Calculated properties

At the DFT (r2SCAN) level, a Zn atom (bonded to 4 O; 3.95 Å from the defect) at an O vacancy holding one H (charge +1; as H on metal; the missing O was bonded to 2 Ga and 2 Zn; nearest metals Zn at 1.6 Å, Zn at 2.2 Å, Ga at 2.3 Å, Ga at 2.6 Å and Ga at 3.5 Å) in a-InGaZnO4 (cooling rate 3 K/ps) (remark: not checked against measurements; a learned potential made the glass; without the cell's charged background, about 0.2 eV higher per unit of positive charge; with the core hole its sign may differ) shows an initial-state Zn 1s binding-energy shift (relative to its element's mean in the defect-free film) of -0.46 eV and an initial-state Zn 1s binding-energy shift (relative to the same atom without the defect) of -0.16 eV.
At the DFT (r2SCAN) level, a Zn atom (bonded to 3 O and 1 H; to 4 O without the defect; 1.78 Å from the defect) at an O vacancy holding one H (charge +1; as H on metal; the missing O was bonded to 2 Ga and 1 Zn; nearest metals Ga at 1.9 Å, Zn at 1.9 Å, Ga at 2.4 Å, Ga at 2.4 Å and Ga at 3.4 Å) in a-In–Ga–Zn–O with cation ratio In:Ga:Zn = 2:1:1 (remark: not checked against measurements; a learned potential made the glass; without the cell's charged background, about 0.2 eV higher per unit of positive charge; with the core hole its sign may differ) shows an initial-state Zn 1s binding-energy shift (relative to its element's mean in the defect-free film) of 0.91 eV and an initial-state Zn 1s binding-energy shift (relative to the same atom without the defect) of 0.75 eV.
According to DFT (r2SCAN), a Zn atom (with a share of the trapped electrons; neighbours O at 2.02, 2.03 and 2.22 Å; nearest metal Zn at 2.36 Å; 3.41 Å from the defect) at interstitial H (charge -1; as a hydroxyl; nearest metals Zn at 2.5 Å, Zn at 2.5 Å, Zn at 2.6 Å, Zn at 2.8 Å and Zn at 3.0 Å) in a-In–Ga–Zn–O with cation ratio In:Ga:Zn = 1:3:6 (remark: not checked against measurements; a learned potential made the glass; it may ionize in a larger cell; metals trap two of the electrons, and in HSE06 such forms are almost never as stable as charge +1; without the cell's charged background, about 0.2 eV higher per unit of positive charge; with the core hole its sign may differ) has an initial-state Zn 1s binding-energy shift (relative to its element's mean in the defect-free film) of 0.14 eV and an initial-state Zn 1s binding-energy shift (relative to the same atom without the defect) of -0.14 eV.
According to DFT (r2SCAN), a Zn atom (bonded to 4 O; 2.42 Å from the defect) at an O vacancy holding two H (charge 0; as two H on metals; the missing O was bonded to 1 In and 3 Zn; nearest metals Zn at 1.9 Å, Zn at 2.1 Å, Zn at 2.3 Å, In at 2.6 Å and Zn at 3.1 Å) in a-In–Ga–Zn–O with cation ratio In:Ga:Zn = 1:1:4 (remark: not checked against measurements; a learned potential made the glass; with the core hole its sign may differ) has an initial-state Zn 1s binding-energy shift (relative to its element's mean in the defect-free film) of -0.14 eV and an initial-state Zn 1s binding-energy shift (relative to the same atom without the defect) of 0.11 eV.
At the DFT (r2SCAN) level, a Zn atom (bonded to 4 O; 3.77 Å from the defect) at interstitial H (charge +1; as a hydroxyl; nearest metals Zn at 2.5 Å, In at 2.5 Å, In at 2.7 Å, In at 2.7 Å and In at 2.8 Å) in amorphous indium-zinc oxide (1:2 In:Zn) (remark: not checked against measurements; a learned potential made the glass; without the cell's charged background, about 0.2 eV higher per unit of positive charge; with the core hole its sign may differ) shows an initial-state Zn 1s binding-energy shift (relative to its element's mean in the defect-free film) of 0.38 eV and an initial-state Zn 1s binding-energy shift (relative to the same atom without the defect) of 0.25 eV.
At the DFT (r2SCAN) level, a Zn atom (bonded to 4 O; 2.42 Å from the defect) at an O vacancy holding two H (charge 0; as two H on metals; the missing O was bonded to 3 In; nearest metals In at 2.0 Å, In at 2.4 Å, In at 2.5 Å, In at 2.6 Å and In at 3.1 Å) in a-In–Ga–Zn–O with cation ratio In:Ga:Zn = 5:1:6 (remark: not checked against measurements; a learned potential made the glass; includes a lasting rearrangement of the glass; with the core hole its sign may differ) shows an initial-state Zn 1s binding-energy shift (relative to its element's mean in the defect-free film) of 0.08 eV and an initial-state Zn 1s binding-energy shift (relative to the same atom without the defect) of -0.09 eV.
According to DFT (r2SCAN), a Zn atom (bonded to 4 O and 1 H; to 4 O without the defect; 1.77 Å from the defect) at an O vacancy holding one H (charge -1; as H on metal; the missing O was bonded to 2 Ga and 1 Zn; nearest metals Ga at 1.7 Å, Zn at 1.8 Å, Ga at 2.5 Å, Zn at 3.1 Å and Zn at 3.3 Å) in amorphous gallium-zinc oxide (1:5 Ga:Zn) (remark: not checked against measurements; a learned potential made the glass; metals trap two of the electrons, and in HSE06 such forms are almost never as stable as charge +1; without the cell's charged background, about 0.2 eV higher per unit of positive charge; with the core hole its sign may differ) has an initial-state Zn 1s binding-energy shift (relative to its element's mean in the defect-free film) of 0.08 eV and an initial-state Zn 1s binding-energy shift (relative to the same atom without the defect) of 0.23 eV.
According to DFT (r2SCAN), a Zn atom (bonded to 4 O; 3.43 Å from the defect) at an O vacancy holding two H (charge 0; as two H on metals; the missing O was bonded to 3 In and 1 Zn; nearest metals In at 2.1 Å, Zn at 2.1 Å, In at 2.2 Å, In at 2.6 Å and Zn at 2.9 Å) in amorphous indium-zinc oxide (1:3 In:Zn) (remark: not checked against measurements; a learned potential made the glass; with the core hole its sign may differ) has an initial-state Zn 1s binding-energy shift (relative to its element's mean in the defect-free film) of -0.42 eV and an initial-state Zn 1s binding-energy shift (relative to the same atom without the defect) of -0.19 eV.
At the DFT (r2SCAN) level, a Zn atom (bonded to 4 O; 2.43 Å from the defect) at interstitial H (charge -1; as a hydroxyl; nearest metals Zn at 2.2 Å, Zn at 2.4 Å, In at 2.6 Å, In at 2.6 Å and In at 2.7 Å) in amorphous In-Zn oxide (In:Zn = 1:1) (remark: not checked against measurements; a learned potential made the glass; metals trap two of the electrons, and in HSE06 such forms are almost never as stable as charge +1; includes a lasting rearrangement of the glass; without the cell's charged background, about 0.2 eV higher per unit of positive charge; with the core hole its sign may differ) shows an initial-state Zn 1s binding-energy shift (relative to its element's mean in the defect-free film) of -0.11 eV and an initial-state Zn 1s binding-energy shift (relative to the same atom without the defect) of 0.14 eV.
According to DFT (r2SCAN), a Zn atom (bonded to 4 O; 3.60 Å from the defect) at an O vacancy (charge 0; the missing O was bonded to 1 In and 2 Ga; nearest metals Ga at 1.4 Å, Ga at 1.7 Å, In at 2.3 Å, Ga at 3.5 Å and Zn at 3.6 Å) in a-In–Ga–Zn–O with cation ratio In:Ga:Zn = 2:3:1 (remark: not checked against measurements; a learned potential made the glass; with the core hole its sign may differ) has an initial-state Zn 1s binding-energy shift (relative to its element's mean in the defect-free film) of 0.56 eV and an initial-state Zn 1s binding-energy shift (relative to the same atom without the defect) of 0.07 eV.
At the DFT (r2SCAN) level, a Zn atom (neighbours O at 1.90, 1.94, 1.94 and 2.02 Å; nearest metal Zn at 3.07 Å; 2.49 Å from the defect) at interstitial H (charge +1; as a hydroxyl; nearest metals Zn at 2.5 Å, Zn at 2.6 Å, Zn at 2.6 Å, Zn at 2.9 Å and Zn at 3.0 Å) in a-In–Ga–Zn–O with cation ratio In:Ga:Zn = 1:1:2 (remark: not checked against measurements; a learned potential made the glass; includes a lasting rearrangement of the glass; without the cell's charged background, about 0.2 eV higher per unit of positive charge; with the core hole its sign may differ) shows an initial-state Zn 1s binding-energy shift (relative to its element's mean in the defect-free film) of 0.12 eV and an initial-state Zn 1s binding-energy shift (relative to the same atom without the defect) of 0.29 eV.
At the DFT (r2SCAN) level, a Zn atom (bonded to 3 O and 1 H; to 4 O without the defect; 1.65 Å from the defect) at an O vacancy holding one H (charge -1; as H on metal; the missing O was bonded to 1 Ga and 2 Zn; nearest metals Zn at 2.0 Å, Zn at 2.0 Å, Ga at 2.1 Å, In at 2.6 Å and Ga at 3.3 Å) in a-In–Ga–Zn–O with cation ratio In:Ga:Zn = 5:1:3 (remark: not checked against measurements; a learned potential made the glass; metals trap two of the electrons, and in HSE06 such forms are almost never as stable as charge +1; without the cell's charged background, about 0.2 eV higher per unit of positive charge; with the core hole its sign may differ) shows an initial-state Zn 1s binding-energy shift (relative to its element's mean in the defect-free film) of 0.81 eV and an initial-state Zn 1s binding-energy shift (relative to the same atom without the defect) of 0.57 eV.